Calculated properties

According to VASP (HSE06, coarse mesh), GaSb under +2% strain has a second-order radiative rate coefficient B of 2.03 10⁻¹⁰ cm³/s, a common logarithm of the Auger coefficient for the direct ehh process of -27.28 cm⁶/s and a min(ΔEΓX, ΔEΓL) of 0.295 eV.